DFT results

[PBE] Cd2SSe (space group P3m1), (11-20) surface, 4.3 Å film: ionisation energy = 6.01 eV
[r2SCAN] WGeSi, (110) film, about 14 Å thick, with Ti for the outermost Ge (remark: doubtful): electron work function = 4.54 eV
[PBEsol] trigonal CdSiCS (space group P3m1), (11-20) surface, 10.0 Å film: theoretical direct gap Eg,dir = 1.107 eV
[PBEsol] TlIn2P3 (space group P3m1), (11-20) surface, 6.3 Å film: surface energy = 0.66 J/m^2
[r2SCAN+D3(BJ)] trigonal HfZrSnSe6 (space group P3m1), neutral v_Se center (site 5 of 6), 36-atom cell: mean radial displacement of the defect's first coordination shell (positive outward) = 0.066 angstrom, greatest distance moved by any host atom = 0.066 angstrom
[r2SCAN] TiNbCu4 (space group Amm2), (110) surface, 5.7 Å film: electron work function = 3.88 eV
[PBE] Hf2ZrS4Te2, two-dimensional (2D) nanosheet: ionisation energy = 5.53 eV
[PBE+D3(BJ)] monoclinic TaSnS4 (space group P2/m), two-dimensional (2D) nanosheet, 2 layers: electronic density of states near the Fermi level (within about 0.2 eV) = 0.401 states/eV per atom
[r2SCAN] tetragonal NiO (space group I4/mmm), under +2.4% of biaxial strain in the (001) plane (remark: not the ground state): electronic density of states near the Fermi level (within about 0.4 eV) = 0.021 states/eV per atom, spin polarization near the Fermi level = 3.32 %, largest local spin magnetic moment μ_spin = 1.696 μB [measured: unstrained NiO (Fm-3m): ordered moment = 1.81 μB (single crystal, for Ni, form factor extrapolated to Q = 0, neutron diffraction)]
[revPBE] alpha-Sr2VO4 (space group I4/mmm), (001) surface, 19.2 Å film: surface energy = 0.61 J/m^2
[PW91] monoclinic ZnP2O6 (space group C2/c), (0 0 1) surface, 7.1 Å film: ionisation energy = 6.63 eV
[PBEsol] orthorhombic K3AuSi4 (space group Pmmn): volume = 28.5 Å³/atom
[EAM (force field)] tetragonal PtAg (space group P4/mmm): volume = 15.9 Å³/atom
[HSE06] trigonal SnSi2CGe2 (space group P3m1), Ga_Sn center (4-fold site), 16.7% Ga: theoretical highest occupied to lowest unoccupied eigenvalue gap = 0.000 eV
[PET-MAD-S 1.6+D3(BJ) (machine-learned potential)] orthorhombic BaSrSi4 (space group C222_1): volume = 23.9 Å³/atom
[PBE] tetragonal LiFeP (space group P4/nmm), neutral Fe_Li center, 24-atom cell: electronic density of states near the Fermi level (within about 0.4 eV) = 0.612 states/eV per atom, spin polarization near the Fermi level = -31.95 %, net μ_spin per cell = 4.354 μB, largest local spin magnetic moment μ_spin = 2.827 μB